Computed values

Compound & Symmetry & Method & Result & experimental value \\
\hline
Ac$_2$MnNiO$_6$ & P$\bar{3}$m1 & r2SCAN+U fit to orders & magnon bandwidth from energy mapping 204 meV; Curie-Weiss temperature from energy mapping 365 K & - \\
CoF$_9$K$_2$Ni$_2$ & Cmmm & r2SCAN+U fit to orders & magnon bandwidth from energy mapping 92 meV; Curie-Weiss temperature from energy mapping -484 K; magnon speed from a fit to the energies of magnetic configurations 29.7 km/s; mean-field Néel temperature T_N from energy mapping 458 K & - \\
Mn2F5 & C2 & r2SCAN+U fit to orders & magnon bandwidth from energy mapping 72 meV; Curie-Weiss temperature from energy mapping 227 K; magnon speed from a fit to the energies of magnetic configurations 4.1 km/s; mean-field Néel temperature T_N from energy mapping 314 K & Mn2F5 (phase not stated): Curie-Weiss temperature -45 K (magnetic susceptibility) \\
Br$_4$MnRb$_2$ & I4/mmm & r2SCAN+U+rVV10 fit to orders & magnon bandwidth from energy mapping 11 meV; Curie-Weiss temperature from energy mapping -122 K; magnon speed from a fit to the energies of magnetic configurations 6.3 km/s & - \\
FrFeF4 & P4/mmm & r2SCAN+U fit to orders & magnon bandwidth from energy mapping 41 meV; Curie-Weiss temperature from energy mapping -409 K; magnon speed from a fit to the energies of magnetic configurations 17.0 km/s; mean-field Néel temperature T_N from energy mapping 391 K & - \\
AgCl$_3$Mn & Pm$\bar{3}$m & r2SCAN+U+rVV10 fit to orders & magnon bandwidth from energy mapping 25 meV; Curie-Weiss temperature from energy mapping -299 K; magnon speed from a fit to the energies of magnetic configurations 10.6 km/s & - \\
BaF$_6$Ni$_2$ & Fm$\bar{3}$m & r2SCAN+U fit to orders & magnon bandwidth from energy mapping 72 meV; Curie-Weiss temperature from energy mapping -299 K; magnon speed from a fit to the energies of magnetic configurations 25.1 km/s; mean-field Néel temperature T_N from energy mapping 279 K & - \\
cubic perovskite AgCoF$_3$ & - & r2SCAN+U fit to orders & magnon bandwidth from energy mapping 37 meV; Curie-Weiss temperature from energy mapping -233 K; magnon speed from a fit to the energies of magnetic configurations 13.1 km/s; mean-field Néel temperature T_N from energy mapping 217 K & - \\
BaF$_4$Ni & Cmc2$_1$ & r2SCAN+U fit to orders & magnon bandwidth from energy mapping 31 meV; Curie-Weiss temperature from energy mapping -124 K; magnon speed from a fit to the energies of magnetic configurations 15.5 km/s; mean-field Néel temperature T_N from energy mapping 120 K & - \\
Co$_2$PtS$_3$ & P$\bar{4}$m2 & r2SCAN+rVV10 fit to orders & magnon bandwidth from energy mapping 145 meV; Curie-Weiss temperature from energy mapping -953 K & - \\
KPdCrF6 & R3 & r2SCAN+U fit to orders & magnon bandwidth from energy mapping 109 meV; Curie-Weiss temperature from energy mapping 202 K; spin-wave stiffness D from energy mapping 86 meV Å² & - \\
Cl$_6$K$_2$MnNi & P4/mmm & r2SCAN+U fit to orders & magnon bandwidth from energy mapping 108 meV; Curie-Weiss temperature from energy mapping -266 K; magnon speed from a fit to the energies of magnetic configurations 13.4 km/s; mean-field Néel temperature T_N from energy mapping 347 K & - \\
KMnF6 & C2/m & r2SCAN+U fit to orders & magnon bandwidth from energy mapping 22 meV; Curie-Weiss temperature from energy mapping 43 K; spin-wave stiffness D from energy mapping 34 meV Å² & - \\
Cr2S2BrCl & Pmm2 & r2SCAN+rVV10 fit to orders & magnon bandwidth from energy mapping 80 meV; Curie-Weiss temperature from energy mapping 323 K; spin-wave stiffness D from energy mapping 49 meV Å² & - \\
RbCoO2 & I-42d & r2SCAN+U fit to orders & magnon bandwidth from energy mapping 150 meV; Curie-Weiss temperature from energy mapping -1448 K; magnon speed from a fit to the energies of magnetic configurations 47.4 km/s; mean-field Néel temperature T_N from energy mapping 1160 K & - \\
Cl$_3$CsV & P6$_3$/mmc & r2SCAN+U fit to orders & magnon bandwidth from energy mapping 76 meV; Curie-Weiss temperature from energy mapping -478 K; magnon speed from a fit to the energies of magnetic configurations 34.9 km/s; mean-field Néel temperature T_N from energy mapping 452 K & - \\
F$_6$TiV & R$\bar{3}$ & r2SCAN+U fit to orders & magnon bandwidth from energy mapping 22 meV; Curie-Weiss temperature from energy mapping 89 K; spin-wave stiffness D from energy mapping 104 meV Å² & - \\
F$_4$FeRb & P4/mmm & r2SCAN+U fit to orders & magnon bandwidth from energy mapping 46 meV; Curie-Weiss temperature from energy mapping -465 K; magnon speed from a fit to the energies of magnetic configurations 18.8 km/s; mean-field Néel temperature T_N from energy mapping 444 K & - \\
F$_{10}$Mn$_3$Pd$_2$ & Pnnm & r2SCAN+U fit to orders & magnon bandwidth from energy mapping 100 meV; Curie-Weiss temperature from energy mapping -229 K; magnon speed from a fit to the energies of magnetic configurations 4.4 km/s; mean-field Néel temperature T_N from energy mapping 329 K & - \\
CrSiTe$_3$ & R$\bar{3}$ & r2SCAN+rVV10 fit to orders & magnon bandwidth from energy mapping 55 meV; Curie-Weiss temperature from energy mapping 160 K & - \\
F$_7$Fe$_2$Fr & P4/mmm & r2SCAN+U fit to orders & magnon bandwidth from energy mapping 52 meV; Curie-Weiss temperature from energy mapping -530 K; magnon speed from a fit to the energies of magnetic configurations 20.0 km/s; mean-field Néel temperature T_N from energy mapping 509 K & - \\
AgCr2Te3I & Ima2 & r2SCAN fit to orders & magnon bandwidth from energy mapping 118 meV; Curie-Weiss temperature from energy mapping 451 K; spin-wave stiffness D from energy mapping 129 meV Å² & - \\
NaLiMnO3 & C2/m & r2SCAN+U fit to orders & magnon bandwidth from energy mapping 9 meV; Curie-Weiss temperature from energy mapping 30 K; spin-wave stiffness D from energy mapping 5 meV Å² & - \\
CsF$_4$Fe & P4/mmm & r2SCAN+U fit to orders & magnon bandwidth from energy mapping 42 meV; Curie-Weiss temperature from energy mapping -424 K; magnon speed from a fit to the energies of magnetic configurations 17.5 km/s; mean-field Néel temperature T_N from energy mapping 406 K & CsF4Fe (α): Curie-Weiss temperature -390 K (high-temperature fit) \\